First-principles data

InGaZnO4 with an amorphous structure, O atom (bonded to 1 In, 1 Ga and 1 Zn; 3.44 Å from the defect) at an O vacancy (charge +2; the missing O was bonded to 2 In and 2 Zn; nearest metals Zn at 2.2 Å, In at 2.3 Å, In at 2.4 Å, Zn at 2.5 Å and Zn at 3.4 Å) by LAK on r²SCAN geometries (remark: such values missed their lab check; a learned potential made the glass) -> C_Q(¹⁷O) 5.11 MHz